## wurtzite ZnO, (101̄0)-oriented surface, 8.4 Å thin film
MACE-MPA-0 (machine-learned potential) results
surface energy γ: 0.9 J/m^2

## TaTiNb2C2 (P3m1)
PBEsol results
DOS within ~0.4 eV of E_F: 0.594 states/eV per atom

## orthorhombic NiGe, (100)-oriented surface, 10.8 Å thin film
r2SCAN results
DOS within ~0.2 eV of E_F: 0.427 states/eV per atom

## monoclinic ordered MgGe₀.₅Si₀.₅N₂ (Pc)
PBEsol results
harmonic mean of the directional hole effective masses: 1.535 m0
polycrystalline shear modulus in the Voigt-Reuss-Hill approximation: 92.88 GPa
isotropic Young's modulus in the Voigt–Reuss–Hill (VRH) scheme: 234.9 GPa

## rhombohedral Hf₂CN (R3̄m), substitutional boron on the carbon site (BC), 1-in-7 replacement
SevenNet-0 (machine-learned potential) results
substitutional energy: 1.0 eV

## L10 MnNi
PBE results
DOS within ~0.2 eV of E_F: 0.716 states/eV per atom
average Fermi velocity: 3.379 10⁵ m/s
spin polarization near E_F: -61.25 %
highest spin magnetic moment among all atomic sites: 3.535 μB

## MoReSe4, sheet
PBE results
calculated energy band gap: 0.0 eV

## trigonal ordered MoS₀.₅Se₁.₅ (P3m1), substitutional iron on the molybdenum site (FeMo) (next to 6 Se), 1-in-8 replacement
LDA results
highest spin magnetic moment among all atomic sites: 1.774 μB

## tetragonal CoAgCaAs₂ (I4̄m2)
PBEsol results
remark: not the ground state
formation enthalpy: -0.3 eV per atom

## LaAgAl3 (I4mm), (100) surface, 10.9 Å film
LDA results
remark: doubtful: it includes the strain energy of another functional's geometry
surface energy γ: 1.4 J/m^2

## orthorhombic AlInScN₃ (Imm2), (010)-oriented surface, 8.9 Å thin film
PBE results
remark: doubtful: it includes the strain energy of another functional's geometry
surface energy γ: 0.8 J/m^2

## orthorhombic PtBa₂H₆ (Cmce), (110)-oriented surface, 8.2 Å thin film
HSE06 results
calculated energy band gap: 3.0 eV